Formula, Symmetry, Case, Functional, Result
tin selenide (SnSe), -, "two-dimensional structure, +1.5% biaxial strain in its plane", WC, energy relative to the unstrained structure 3.921 meV per atom; mean in-plane stress (σ_xx + σ_yy)/2 (negative in compression) 0.902 N/m
HfRh₅, Cmmm, +3% biaxial strain in the (100) plane, PET-OMAD-S (machine-learned potential), energy relative to the unstrained structure 26.48 meV per atom; avg. in-plane stress (+ = tension) 9.498 GPa
Bi₂TeI, R3̄m, "-2.4% biaxial strain in the (0001) plane, other dimensions held", rev-vdW-DF2, energy relative to the unstrained structure 9.460 meV per atom; avg. in-plane stress (+ = tension) -1.756 GPa
Zr₃GaN, Cmcm, +2% uniaxial strain along [001], PET-OMAD-S (machine-learned potential), energy relative to the unstrained structure 4.012 meV per atom; longitudinal stress in uniaxial tension (+) or compression (−) 3.838 GPa
BeZn₃Se₄, P4̄3m, +3% uniaxial strain along [001], PET-MAD-S 1.6 (machine-learned potential), energy relative to the unstrained structure 3.922 meV per atom; longitudinal stress in uniaxial tension (+) or compression (−) 1.966 GPa
W₄Mo₃, R3̄m, +2.4% biaxial strain in the (0001) plane, EAM (force field), energy relative to the unstrained structure 28.30 meV per atom; avg. in-plane stress (+ = tension) 11.70 GPa
In₂Ga₄AlSb₇, R3m, "+4.5% biaxial strain in the (11-20) plane, other dimensions held", r²SCAN, energy relative to the unstrained structure 41.87 meV per atom; avg. in-plane stress (+ = tension) 4.426 GPa
antiperovskite tetracobalt nitride, -, +1% uniaxial strain along [001], SevenNet-l3i5 (machine-learned potential), energy relative to the unstrained structure 0.414 meV per atom; longitudinal stress in uniaxial tension (+) or compression (−) 1.284 GPa